Calculated properties

Task: estimate the DFT (LDA) result for TiNiGe2 (Pmn2_1, orthorhombic) (-2.25% isotropic strain within the (001) plane).
Answer: cell volume per atom 13.5 Å³/atom

Q: What does PET-MAD-S 1.6 (machine-learned potential) give for BaMgF2Cl2 (Cm, monoclinic)?
A: The compression modulus is 42 GPa.

Q: What does HSE06@PBE give for PbSn2C3 (P3m1) (-2% uniaxial strain along [0001])?
A: The theoretical min. direct gap is 0.730 eV.

Task: estimate the DFT-PBEsol result for Fe3NiN (Pm-3m, cubic) (uniaxial strain ∥ [110]: +1.5%, transverse dimensions constant).
Answer: spin polarization around the Fermi energy -52.50 %, maximum local spin moment 2.333 Bohr magnetons, strain energy 1.508 meV atom⁻¹ and σ (uniaxial, tension positive) 4.583 GPa